Calculated properties

[r2SCAN+rVV10] ordered RbI0.2Br0.8 (space group Immm): volume = 41.8 Å³ per atom
[r²SCAN] Ta3Fe3N (space group Fd-3m): volume = 13.2 Å³ per atom
[r2SCAN+rVV10] C28H26FeN4O18 (space group P-1): volume = 8.8 Å³ per atom
[r²SCAN] Sc5PdPt2 (space group Pbam): volume = 19.6 Å³ per atom